Computed values

reaction Al(CH$_3$)$_2$Cl* → Al(CH$_3$)Cl* + CH$_3$* on Al/Ir-terminated IrAl(110) precovered with 2.9 PF$_3$ per nm², periodic surface cell of 1.02 square nanometres by harmonic transition-state theory on optB88-vdW//rev-vdW-DF2 (remark: the same calculation in rev-vdW-DF2 missed its lab check on clean surfaces' barriers; the saddle has no imaginary mode on a rigid slab; may be too fast, as any rise to the separated fragments isn't counted) → log10 of the reaction probability per collision from the gas (300 °C, if the layer doesn't block it) 0.0
cubic Ir [Fm$\bar{3}$m, no. 225], [1$\bar{1}$2] step on the (110) surface, 10-fold coordinated Ir atom (neighbors within 3.25 Å) on the stepped (5 3 $\bar{1}$) surface with 4.4 Å wide terraces and unreconstructed single-layer steps by GGA-PBEsol → outward displacement from the bulk site (normal to the vicinal surface) 0.05 Å, mean change in its bond lengths from the bulk -0.3 %, centre of its occupied d states (relative to the Fermi level) -3.35 eV
P-4m2 InAlP$_2$ with 6.8×10²⁰ Zn atoms/cm³ occupying 6.25% of the In positions, ordered-alloy model without spin-orbit coupling, periodic arrangement of neutral dopant atoms, undoped bulk r2SCAN cell dimensions by r²SCAN (remark: not checked against measurements) → number of free holes per dopant 1
wurtzite ZnO [P63mc], Li on Zn's site next to N on O's site, charge -1, spin 1/2, about C3v symmetry, nucleus: O with 1 Li at 1.92 Å and 3 Zn at 1.93 to 1.94 Å, 3.35 Å from the atom with the most spin, mean of 3 alike by DD-PBE0 on HSE06 geometries → isotropic ¹⁷O hyperfine coupling a -1.53 MHz, axial ¹⁷O hyperfine coupling b (A∥ = a + 2b) -1.19 MHz, quadrupole coupling eQVzz/h of ¹⁷O 2.82 MHz, net spin on the atom (in its Voronoi cell) 0.005 electrons
tetragonal SrTiO3 [I4/mcm], Na on Sr's site next to Sc on Ti's site, charge -1, spin 1/2, about C1 symmetry, nucleus: Sc with 6 O at 2.03 to 2.09 Å, part of the defect, 4.32 Å from the atom with the most spin by DD-PBE0 on HSE06 geometries (remark: this charge is never the stable one; some of the distortion may be the host's own) → net spin on the atom (in its Voronoi cell) 0.000 electrons
non-crystalline In-Zn oxide of metal composition In:Zn = 5:1, In atom (neighbours O at 2.04, 2.11, 2.31 and 2.39 Å; H at 1.78 Å; nearest metal In at 3.23 Å; 1.78 Å from the defect) at an O vacancy holding one H (charge +1; as H on metal; the missing O was bonded to 3 In; nearest metals In at 2.1 Å, In at 2.3 Å, In at 2.4 Å, Zn at 3.1 Å and In at 3.8 Å) by HSE06 on r2SCAN geometries (remark: such values missed their lab check, which had only other elements; a learned potential made the glass; the sign means little, as η is near 1) → quadrupole coupling C_Q of ¹¹⁵In 347 MHz, field-gradient asymmetry η 0.88
amorphous Zr2Al2O7, reaction Zr-O + HCl → Zr-Cl + H-O of one molecule with one Zr-O bond, at one 2.32 Å bond picked as typical, with the attacked Zr bonded to 8 O, and the leaving O to 2 Al and 2 Zr at angles of 95°, 97° and 107° to the bond, in the product by r2SCAN+rVV10 (remark: a learned potential made the glass; other bonds change too; the molecule falls apart with no barrier; the attacked bond doesn't fully break) → distance from the attacked Zr to the leaving O 2.24 Å, distance from the attacked Zr to the molecule's Cl 2.73 Å, distance from the molecule's Cl to the transferred H 3.59 Å, distance from the leaving O to the transferred H 1.00 Å
the reaction AlCl2* → AlCl* + Cl* on Rh(100) by optB88-vdW//rev-vdW-DF2 (remark: this method puts whole depositions too far uphill) → reaction energy (each species adsorbed separately) -0.57 eV